Simulation summary

Crystal  Symmetry  observed  Functional  Result
monoclinic NbAlO4  C2/m, #12  -  DFT (r2SCAN)  electronic dielectric constant 3.83; ionic contribution to the dielectric constant 7.34; index of refraction 1.96; refractive index anisotropy (Δn) 0.090; below-gap reflectance 0.105; electronic part of the polarisability (αel) 8.20 Å³ per formula unit
C14H8N2O6U  P-1, #2  -  r2SCAN and r2SCAN+rVV10  electronic dielectric constant 3.86; ionic contribution to the dielectric constant 1.39; index of refraction 1.96; refractive index anisotropy (Δn) 0.842; below-gap reflectance 0.106; electronic part of the polarisability (αel) 38.9 Å³ per formula unit
Mo2Hg2O7  P-1, #2  -  DFT (r2SCAN)  electronic dielectric constant 5.39; ionic contribution to the dielectric constant 10.2; index of refraction 2.32; refractive index anisotropy (Δn) 0.539; below-gap reflectance 0.158; electronic part of the polarisability (αel) 23.6 Å³ per formula unit
Ta2Zn2O7  C2/c, #15  -  hybrid DFT (HSE06)  electronic dielectric constant 3.56; index of refraction 1.89; refractive index anisotropy (Δn) 0.047; below-gap reflectance 0.095; electronic part of the polarisability (αel) 16.3 Å³ per formula unit
InFeAg2O4  P-3m1, #164  -  r2SCAN+U and HSE06  electronic dielectric constant 5.34; ionic contribution to the dielectric constant 6.59; index of refraction 2.31; refractive index anisotropy (Δn) 0.125; below-gap reflectance 0.157; electronic part of the polarisability (αel) 15.4 Å³ per formula unit
AlF3  Cmcm  AlF3 (R-3c): refractive index 1.376  DFT (r2SCAN)  electronic dielectric constant 1.80; ionic contribution to the dielectric constant 2.38; index of refraction 1.34; refractive index anisotropy (Δn) 0.008; below-gap reflectance 0.021; electronic part of the polarisability (αel) 2.46 Å³ per formula unit
FeBr3  R-3, #148  -  hybrid DFT (HSE06)  electronic dielectric constant 5.05; index of refraction 2.25; refractive index anisotropy (Δn) 0.340; below-gap reflectance 0.147; electronic part of the polarisability (αel) 15.1 Å³ per formula unit
Mg4SiS6  Cc, #9  -  hybrid DFT (HSE06)  electronic dielectric constant 4.18; index of refraction 2.04; refractive index anisotropy (Δn) 0.030; below-gap reflectance 0.118; electronic part of the polarisability (αel) 29.2 Å³ per formula unit
V2CrScO6  P1, #1  -  hybrid DFT (HSE06)  electronic dielectric constant 5.04; index of refraction 2.25; refractive index anisotropy (Δn) 0.068; below-gap reflectance 0.147; electronic part of the polarisability (αel) 14.3 Å³ per formula unit
C10H8CoN6O4S2  P-1, #2  -  hybrid DFT (HSE06)  electronic dielectric constant 3.42; index of refraction 1.85; refractive index anisotropy (Δn) 0.357; below-gap reflectance 0.089; electronic part of the polarisability (αel) 35.9 Å³ per formula unit
PtNiF6  P-31c, #163  -  hybrid DFT (HSE06)  electronic dielectric constant 2.93; index of refraction 1.71; refractive index anisotropy (Δn) 0.034; below-gap reflectance 0.069; electronic part of the polarisability (αel) 8.76 Å³ per formula unit
Sr4MnRuO8  Cmmm  -  r2SCAN+U and HSE06  electronic dielectric constant 4.68; ionic contribution to the dielectric constant 16.1; index of refraction 2.16; refractive index anisotropy (Δn) 0.052; below-gap reflectance 0.135; electronic part of the polarisability (αel) 25.3 Å³ per formula unit
NaCuTe  P4/nmm  -  hybrid DFT (HSE06)  electronic dielectric constant 6.85; index of refraction 2.62; refractive index anisotropy (Δn) 0.223; below-gap reflectance 0.200; electronic part of the polarisability (αel) 10.7 Å³ per formula unit
VAlLa3S7  P63, #173  -  r2SCAN and HSE06  electronic dielectric constant 6.02; ionic contribution to the dielectric constant 9.23; index of refraction 2.45; refractive index anisotropy (Δn) 0.009; below-gap reflectance 0.177; electronic part of the polarisability (αel) 41.2 Å³ per formula unit
C-type FeP3O9  -  -  hybrid DFT (HSE06)  electronic dielectric constant 2.82; index of refraction 1.68; refractive index anisotropy (Δn) 0.019; below-gap reflectance 0.064; electronic part of the polarisability (αel) 14.4 Å³ per formula unit
Tl2MnF5·H2O  Cmcm, #63  -  hybrid DFT (HSE06)  electronic dielectric constant 2.95; index of refraction 1.72; refractive index anisotropy (Δn) 0.056; below-gap reflectance 0.070; electronic part of the polarisability (αel) 14.2 Å³ per formula unit